compound & system & method & remark & result \\
\hline
cubic BN (F-43m) with Cd on 1.56% of the B sites (1.3×10²¹ cm⁻³) & periodic array of neutral dopants, at the undoped r2SCAN lattice, no spin-orbit coupling & r2SCAN & not checked against measurements; the valence band edge is ill-defined & theoretical mean energy of the lowest minority-spin impurity band in the gap (above the valence band edge) 0.32 eV; theoretical bottom of the lowest minority-spin impurity band in the gap (above the valence band edge) 0.13 eV; theoretical top of the lowest minority-spin impurity band in the gap (above the valence band edge) 0.85 eV; filling of the lowest minority-spin impurity band in the gap 98 %; share on Cd of the lowest minority-spin impurity band in the gap 24 %; share on Cd's neighbors of the lowest minority-spin impurity band in the gap 46 % \\
SiC (polytype 3C, space group F-43m, dopant Cd, Si-site dopant occupancy 3.12%, concentration 1.5×10²¹ cm⁻³) & neutral dopants on a regular lattice, r2SCAN cell of the dopant-free crystal, SOC off & HSE06 on r2SCAN geometries & not checked against measurements; the valence band edge is ill-defined & theoretical mean energy of the lowest minority-spin impurity band in the gap (above the valence band edge) 0.55 eV; theoretical bottom of the lowest minority-spin impurity band in the gap (above the valence band edge) 0.48 eV; theoretical top of the lowest minority-spin impurity band in the gap (above the valence band edge) 1.17 eV; filling of the lowest minority-spin impurity band in the gap 100 %; share on Cd of the lowest minority-spin impurity band in the gap 22 %; share on Cd's neighbors of the lowest minority-spin impurity band in the gap 43 % \\
Cd-doped 3C-SiC (F-43m, 7.6×10²⁰ cm⁻³, 1.56% of Si sites substituted) & neutral dopants on a regular lattice, r2SCAN cell of the dopant-free crystal, SOC off & r2SCAN & not checked against measurements; the valence band edge is ill-defined & theoretical mean energy of the lowest minority-spin impurity band in the gap (above the valence band edge) 0.36 eV; theoretical bottom of the lowest minority-spin impurity band in the gap (above the valence band edge) 0.19 eV; theoretical top of the lowest minority-spin impurity band in the gap (above the valence band edge) 0.82 eV; filling of the lowest minority-spin impurity band in the gap 91 %; share on Cd of the lowest minority-spin impurity band in the gap 20 %; share on Cd's neighbors of the lowest minority-spin impurity band in the gap 41 % \\
SiC (polytype 3C, space group F-43m, dopant Mg, Si-site dopant occupancy 3.12%, concentration 1.5×10²¹ cm⁻³) & neutral dopants on a regular lattice, r2SCAN cell of the dopant-free crystal, SOC off & r2SCAN & not checked against measurements; its carriers are neither clearly free nor bound; the valence band edge is ill-defined & theoretical mean energy of the lowest minority-spin impurity band in the gap (above the valence band edge) 0.13 eV; theoretical bottom of the lowest minority-spin impurity band in the gap (above the valence band edge) -0.08 eV; theoretical top of the lowest minority-spin impurity band in the gap (above the valence band edge) 0.60 eV; filling of the lowest minority-spin impurity band in the gap 93 %; share on Mg of the lowest minority-spin impurity band in the gap 6 %; share on Mg's neighbors of the lowest minority-spin impurity band in the gap 48 % \\
SiC (polytype 3C, space group F-43m, dopant Be, C-site dopant occupancy 3.12%, concentration 1.5×10²¹ cm⁻³) & non-SOC calculation, ordered array of charge-neutral dopants, undoped r2SCAN cell parameters, dopant point group -42m & r2SCAN & not checked against measurements; another form is close in energy, and other methods may prefer it; the valence band edge is ill-defined & theoretical mean energy of the lowest minority-spin impurity band in the gap (above the valence band edge) 0.79 eV; theoretical bottom of the lowest minority-spin impurity band in the gap (above the valence band edge) 0.52 eV; theoretical top of the lowest minority-spin impurity band in the gap (above the valence band edge) 1.06 eV; filling of the lowest minority-spin impurity band in the gap 100 %; share on Be of the lowest minority-spin impurity band in the gap 25 %; share on Be's neighbors of the lowest minority-spin impurity band in the gap 28 % \\
Ge_N-doped cubic BN (F-43m) at 3.12% N-site occupancy (2.7×10^21 cm^-3) & non-SOC calculation, ordered array of charge-neutral dopants, undoped r2SCAN cell parameters, dopant point group 3m & TASK on r2SCAN geometries & not checked against measurements; another form is close in energy, and other methods may prefer it & theoretical mean energy of the lowest minority-spin impurity band in the gap (above the valence band edge) 2.15 eV; theoretical bottom of the lowest minority-spin impurity band in the gap (above the valence band edge) 1.89 eV; theoretical top of the lowest minority-spin impurity band in the gap (above the valence band edge) 2.44 eV; filling of the lowest minority-spin impurity band in the gap 100 %; share on Ge of the lowest minority-spin impurity band in the gap 35 %; share on Ge's neighbors of the lowest minority-spin impurity band in the gap 27 % \\
O-doped 4H-SiC (P6₃mc, 1.3×10²¹ cm⁻³, 2.78% of Si sites substituted) & neutral dopants in a periodic cell, on a hexagonal site adjacent to 4 C, pure-host r2SCAN lattice, site symmetry m, spin-orbit coupling excluded & r2SCAN & not checked against measurements; another form is close in energy, and other methods may prefer it & theoretical mean energy of the lowest minority-spin impurity band in the gap (above the valence band edge) 1.52 eV; theoretical bottom of the lowest minority-spin impurity band in the gap (above the valence band edge) 1.05 eV; theoretical top of the lowest minority-spin impurity band in the gap (above the valence band edge) 1.83 eV; filling of the lowest minority-spin impurity band in the gap 0.0 %; share on O of the lowest minority-spin impurity band in the gap 11 %; share on O's neighbors of the lowest minority-spin impurity band in the gap 46 % \\